K2HI (Pnma) by r2SCAN+rVV10 → electrons per atom (filled shells, K 3p) 6.0, band centre from the valence band top (filled shells, K 3p) -13.18 eV, electrons per atom (filled shells, H 1s) 1.6, band centre from the valence band top (filled shells, H 1s) -0.23 eV, electrons per atom (filled shells, I 5p) 5.7, band centre from the valence band top (filled shells, I 5p) -1.86 eV
CrTa2O5N (Cmmm, orthorhombic) by r2SCAN+U → electrons per atom (filled shells, N 2p) 4.1, band centre from the valence band top (filled shells, N 2p) -2.31 eV